First-principles data

compound	symmetry	method	atomic volume [Å^3/atom]
trigonal Pb2SnS2Te	P-3m1	PET-OMAD-S (machine-learned potential)	27.3